Calculated properties

gaseous CHF2CH2⁺ (singlet, rearranged, cation of: 2,2-difluoroethyl radical) was studied in ωB97X-D3(BJ), where its ZPE correction equals 1.322 eV, its lowest harmonic vibrational wavenumber equals 90 1/cm and its maximum harmonic vibrational wavenumber equals 3201 1/cm. gaseous TeBr3 (name: tellurium tribromide) was studied in ωB97X-D3(BJ), where its ZPE correction equals 0.059 eV. Within ωB97X-D3(BJ), gaseous GaF3(PMe3)⁺ (doublet, in loosely held pieces, cation of: trifluoro(trimethylphosphine)gallium) is found to have a ZPE correction of 3.273 eV. gaseous BeCl2⁻ (doublet, anion of: beryllium dichloride) was studied in ωB97X-D3(BJ), where its ZPE correction equals 0.087 eV. Within ωB97X-D3(BJ), gaseous AlH2(OEt) (name: ethoxodihydridoaluminium) is found to have a ZPE correction of 2.298 eV. Within ωB97X-D3(BJ), gaseous Ru(allyl)(CO)2⁻ (singlet, anion of: (allyl)dicarbonylruthenium) is found to have a ZPE correction of 2.337 eV. Within ωB97X-D3(BJ), gaseous VO2(OH)⁻ (doublet, anion of: hydroxodioxovanadium) is found to have a ZPE correction of 0.507 eV, a lowest harmonic vibrational wavenumber of 114 1/cm and a maximum harmonic vibrational wavenumber of 3914 1/cm. Within ωB97X-D3(BJ), gaseous GeH3(CF3) (name: (trifluoromethyl)germane) is found to have a ZPE correction of 1.025 eV, a lowest harmonic vibrational wavenumber of 111 1/cm and a maximum harmonic vibrational wavenumber of 2230 1/cm. Within ωB97X-D3(BJ), gaseous CBr3I⁻ (doublet, anion of: tribromoiodomethane) is found to have a ZPE correction of 0.155 eV, a lowest harmonic vibrational wavenumber of 55 1/cm and a maximum harmonic vibrational wavenumber of 689 1/cm. Within ωB97X-D3(BJ), gaseous Ni(CO)3(N2) (name: tricarbonyl(dinitrogen)nickel) is found to have a ZPE correction of 0.855 eV. gaseous ZnH(NEtMe)⁻ (doublet, anion of: (ethylmethylamido)hydridozinc) was studied in ωB97X-D3(BJ) (remark: the ion is at best metastable), where its ZPE correction equals 3.092 eV. gaseous TaCl5(thf)⁺ (doublet, cation of: pentachloro(tetrahydrofuran)tantalum) was studied in ωB97X-D3(BJ), where its ZPE correction equals 3.467 eV. Within ωB97X-D3(BJ), gaseous ZrF3(NMe2)⁻ (doublet, anion of: (dimethylamido)trifluorozirconium) is found to have a ZPE correction of 2.344 eV. gaseous In(vinyl) (name: vinylindium) was studied in ωB97X-D3(BJ), where its ZPE correction equals 1.097 eV, its lowest harmonic vibrational wavenumber equals 151 1/cm and its maximum harmonic vibrational wavenumber equals 3151 1/cm. Within ωB97X-D3(BJ), gaseous PGMEA⁺ (doublet, rearranged, cation of: 1-methoxy-2-propyl acetate) is found to have a ZPE correction of 4.853 eV. Within ωB97X-D3(BJ), gaseous Co(CO)(NO)(SMe2) (name: carbonyl(dimethyl sulfide)(nitrosyl)cobalt) is found to have a ZPE correction of 2.532 eV.